First-principles data

Compound; Symmetry; System; Method; Net spin moment of the cell [μB]; Largest spin moment on one atom [μB]
Ba2SrCaTe4; P2/m; Bi substituting for Te (next to 3 Ba, 2 Ca and 1 Sr), 1 in 16; r2SCAN+rVV10; 1; 0.488